Within r2SCAN on HSE06 geometries, the Fᵢ–V_Ga pair in wurtzite GaN (charge +1, spin 3/2, about C3v symmetry, nucleus: Ga with 4 N at 1.92 to 1.94 Å, 1.92 Å from the atom with the most spin, mean of 6 alike) (remark: a state with opposed spins is lower; the ground state is unsure; the isotropic part lacks core polarization; in a test radical the isotropic part was over 25% off the all-electron value) is found to have a ⁶⁹Ga isotropic hyperfine coupling of -36.7 MHz and an anisotropic part (A∥ − a_iso)/2 of the ⁶⁹Ga hyperfine interaction of 0.50 MHz.